DFT results

Task: estimate the r²SCAN on HSE06 geometries result for the (Ge_Si–N_Si) defect complex in c-silicon (charge 0, spin 1/2, about C3v symmetry, nucleus: Si with 4 Si at 2.35 to 2.36 Å, 5.86 Å from the atom with the most spin, mean of 3 alike) (remark: sensitive to the k-mesh).
Answer: net spin on the atom (in its Voronoi cell) 0.020 electrons